Calculated properties

[scalar-relativistic r2SCAN] an isolated pair of neutral Si and Nb atoms, lowest electronic state found, classical scattering by the repulsive part of the potential, Nb striking Si at rest, by laboratory energy (remark: not checked against measurements): elastic stopping cross section at 431 eV = 582 eV Å², elastic stopping cross section at 1292 eV = 1040 eV Å², elastic stopping cross section at 4308 eV = 1670 eV Å², elastic stopping cross section at 12924 eV = 2390 eV Å²
[scalar-relativistic r2SCAN] isolated system of one neutral titanium atom and one neutral ruthenium atom, lowest electronic state found, classical scattering, repulsive part of the potential, Ti projectile on a stationary Ru target, lab-frame energy (remark: not checked against measurements): elastic stopping cross section at 147 eV = 228 eV Å², elastic stopping cross section at 442 eV = 451 eV Å², elastic stopping cross section at 1474 eV = 861 eV Å², elastic stopping cross section at 4421 eV = 1320 eV Å²
[scalar-relativistic r2SCAN] an isolated pair of neutral Ca and Mn atoms, lowest electronic state found, classical scattering by the repulsive part of the potential, Mn striking Ca at rest, by laboratory energy (remark: not checked against measurements): elastic stopping cross section at 237 eV = 351 eV Å², elastic stopping cross section at 711 eV = 628 eV Å², elastic stopping cross section at 2371 eV = 1120 eV Å², elastic stopping cross section at 7112 eV = 1610 eV Å²
[scalar-relativistic r2SCAN] an isolated pair of neutral Tc and Hg atoms, lowest electronic state found, classical scattering by the repulsive part of the potential, Hg striking Tc at rest, by laboratory energy (remark: not checked against measurements): elastic stopping cross section at 305 eV = 735 eV Å², elastic stopping cross section at 915 eV = 1420 eV Å², elastic stopping cross section at 3049 eV = 2760 eV Å², elastic stopping cross section at 9146 eV = 4660 eV Å²
[scalar-relativistic r2SCAN] isolated system of one neutral aluminum atom and one neutral gold atom, lowest electronic state found, classical scattering, repulsive part of the potential, Au projectile on a stationary Al target, lab-frame energy (remark: not checked against measurements): elastic stopping cross section at 830 eV = 700 eV Å², elastic stopping cross section at 2490 eV = 1300 eV Å², elastic stopping cross section at 8300 eV = 2250 eV Å², elastic stopping cross section at 24900 eV = 3400 eV Å²
[scalar-relativistic r2SCAN] isolated system of one neutral zinc atom and one neutral cesium atom, lowest electronic state found, classical scattering, repulsive part of the potential, Zn projectile on a stationary Cs target, lab-frame energy (remark: not checked against measurements): elastic stopping cross section at 149 eV = 308 eV Å², elastic stopping cross section at 448 eV = 575 eV Å², elastic stopping cross section at 1492 eV = 1080 eV Å², elastic stopping cross section at 4476 eV = 1700 eV Å²
[scalar-relativistic r2SCAN] isolated system of one neutral neon atom and one neutral platinum atom, lowest electronic state found, classical scattering, repulsive part of the potential, Pt projectile on a stationary Ne target, lab-frame energy (remark: not checked against measurements): elastic stopping cross section at 1067 eV = 618 eV Å², elastic stopping cross section at 3200 eV = 1140 eV Å², elastic stopping cross section at 10667 eV = 1970 eV Å², elastic stopping cross section at 32002 eV = 2940 eV Å²
[scalar-relativistic r2SCAN] isolated system of one neutral sodium atom and one neutral cadmium atom, lowest electronic state found, classical scattering, repulsive part of the potential, Cd projectile on a stationary Na target, lab-frame energy (remark: not checked against measurements): elastic stopping cross section at 589 eV = 596 eV Å², elastic stopping cross section at 1767 eV = 1050 eV Å², elastic stopping cross section at 5890 eV = 1720 eV Å², elastic stopping cross section at 17669 eV = 2440 eV Å²
[scalar-relativistic r2SCAN] isolated system of one neutral chlorine atom and one neutral platinum atom, lowest electronic state found, classical scattering, repulsive part of the potential, Cl projectile on a stationary Pt target, lab-frame energy (remark: not checked against measurements): elastic stopping cross section at 118 eV = 124 eV Å², elastic stopping cross section at 355 eV = 240 eV Å², elastic stopping cross section at 1182 eV = 441 eV Å², elastic stopping cross section at 3545 eV = 680 eV Å²
[scalar-relativistic r2SCAN] isolated system of one neutral silicon atom and one neutral scandium atom, lowest electronic state found, classical scattering, repulsive part of the potential, Sc projectile on a stationary Si target, lab-frame energy (remark: not checked against measurements): elastic stopping cross section at 260 eV = 400 eV Å², elastic stopping cross section at 780 eV = 680 eV Å², elastic stopping cross section at 2601 eV = 984 eV Å², elastic stopping cross section at 7802 eV = 1300 eV Å²
[scalar-relativistic r2SCAN] free pair of neutral thallium atoms, lowest electronic state found, classical scattering by the repulsive part of the potential, Tl striking Tl at rest, by laboratory energy (remark: not checked against measurements): elastic stopping cross section at 200 eV = 632 eV Å², elastic stopping cross section at 600 eV = 1270 eV Å², elastic stopping cross section at 2000 eV = 2480 eV Å², elastic stopping cross section at 6000 eV = 4290 eV Å²
[scalar-relativistic r2SCAN] isolated system of one neutral calcium atom and one neutral rhodium atom, lowest electronic state found, classical scattering, repulsive part of the potential, Ca projectile on a stationary Rh target, lab-frame energy (remark: not checked against measurements): elastic stopping cross section at 139 eV = 210 eV Å², elastic stopping cross section at 417 eV = 402 eV Å², elastic stopping cross section at 1389 eV = 746 eV Å², elastic stopping cross section at 4168 eV = 1120 eV Å²
[scalar-relativistic r2SCAN] isolated system of one neutral chromium atom and one neutral gallium atom, lowest electronic state found, classical scattering, repulsive part of the potential, Cr projectile on a stationary Ga target, lab-frame energy (remark: not checked against measurements): elastic stopping cross section at 175 eV = 307 eV Å², elastic stopping cross section at 524 eV = 554 eV Å², elastic stopping cross section at 1746 eV = 943 eV Å², elastic stopping cross section at 5237 eV = 1460 eV Å²
[scalar-relativistic r2SCAN] isolated system of one neutral fluorine atom and one neutral indium atom, lowest electronic state found, classical scattering, repulsive part of the potential, F projectile on a stationary In target, lab-frame energy (remark: not checked against measurements): elastic stopping cross section at 117 eV = 90.7 eV Å², elastic stopping cross section at 350 eV = 160 eV Å², elastic stopping cross section at 1165 eV = 265 eV Å², elastic stopping cross section at 3496 eV = 368 eV Å²
[scalar-relativistic r2SCAN] an isolated pair of neutral Br and Pt atoms, lowest electronic state found, classical scattering by the repulsive part of the potential, Br striking Pt at rest, by laboratory energy (remark: not checked against measurements): elastic stopping cross section at 141 eV = 281 eV Å², elastic stopping cross section at 423 eV = 560 eV Å², elastic stopping cross section at 1410 eV = 1070 eV Å², elastic stopping cross section at 4229 eV = 1770 eV Å²
[scalar-relativistic r2SCAN] isolated system of one neutral bromine atom and one neutral zirconium atom, lowest electronic state found, classical scattering, repulsive part of the potential, Br projectile on a stationary Zr target, lab-frame energy (remark: not checked against measurements): elastic stopping cross section at 188 eV = 452 eV Å², elastic stopping cross section at 563 eV = 828 eV Å², elastic stopping cross section at 1876 eV = 1440 eV Å², elastic stopping cross section at 5628 eV = 2280 eV Å²
[scalar-relativistic r2SCAN] isolated system of one neutral argon atom and one neutral lead atom, lowest electronic state found, classical scattering, repulsive part of the potential, Pb projectile on a stationary Ar target, lab-frame energy (remark: not checked against measurements): elastic stopping cross section at 619 eV = 826 eV Å², elastic stopping cross section at 1856 eV = 1480 eV Å², elastic stopping cross section at 6187 eV = 2630 eV Å², elastic stopping cross section at 18560 eV = 4030 eV Å²
[scalar-relativistic r2SCAN] isolated system of one neutral barium atom and one neutral platinum atom, lowest electronic state found, classical scattering, repulsive part of the potential, Ba projectile on a stationary Pt target, lab-frame energy (remark: not checked against measurements): elastic stopping cross section at 170 eV = 463 eV Å², elastic stopping cross section at 511 eV = 946 eV Å², elastic stopping cross section at 1704 eV = 1880 eV Å², elastic stopping cross section at 5112 eV = 3170 eV Å²
[scalar-relativistic r2SCAN] isolated system of one neutral niobium atom and one neutral tantalum atom, lowest electronic state found, classical scattering, repulsive part of the potential, Nb projectile on a stationary Ta target, lab-frame energy (remark: not checked against measurements): elastic stopping cross section at 151 eV = 316 eV Å², elastic stopping cross section at 454 eV = 643 eV Å², elastic stopping cross section at 1513 eV = 1270 eV Å², elastic stopping cross section at 4540 eV = 2130 eV Å²
[scalar-relativistic r2SCAN] an isolated pair of neutral Ba and Pb atoms, lowest electronic state found, classical scattering by the repulsive part of the potential, Ba striking Pb at rest, by laboratory energy (remark: not checked against measurements): elastic stopping cross section at 166 eV = 519 eV Å², elastic stopping cross section at 499 eV = 990 eV Å², elastic stopping cross section at 1663 eV = 1900 eV Å², elastic stopping cross section at 4988 eV = 3170 eV Å²
[scalar-relativistic r2SCAN] isolated system of one neutral potassium atom and one neutral nickel atom, lowest electronic state found, classical scattering, repulsive part of the potential, Ni projectile on a stationary K target, lab-frame energy (remark: not checked against measurements): elastic stopping cross section at 250 eV = 363 eV Å², elastic stopping cross section at 750 eV = 657 eV Å², elastic stopping cross section at 2501 eV = 1180 eV Å², elastic stopping cross section at 7504 eV = 1730 eV Å²
[scalar-relativistic r2SCAN] isolated system of one neutral boron atom and one neutral silicon atom, lowest electronic state found, classical scattering, repulsive part of the potential, B projectile on a stationary Si target, lab-frame energy (remark: not checked against measurements): elastic stopping cross section at 138 eV = 95.5 eV Å², elastic stopping cross section at 415 eV = 139 eV Å², elastic stopping cross section at 1385 eV = 186 eV Å², elastic stopping cross section at 4155 eV = 189 eV Å²
[scalar-relativistic r2SCAN] an isolated pair of neutral Mn and In atoms, lowest electronic state found, classical scattering by the repulsive part of the potential, In striking Mn at rest, by laboratory energy (remark: not checked against measurements): elastic stopping cross section at 309 eV = 603 eV Å², elastic stopping cross section at 927 eV = 1090 eV Å², elastic stopping cross section at 3090 eV = 1930 eV Å², elastic stopping cross section at 9270 eV = 3090 eV Å²
[scalar-relativistic r2SCAN] an isolated pair of neutral Zn and Pd atoms, lowest electronic state found, classical scattering by the repulsive part of the potential, Pd striking Zn at rest, by laboratory energy (remark: not checked against measurements): elastic stopping cross section at 263 eV = 526 eV Å², elastic stopping cross section at 788 eV = 996 eV Å², elastic stopping cross section at 2628 eV = 1800 eV Å², elastic stopping cross section at 7883 eV = 2950 eV Å²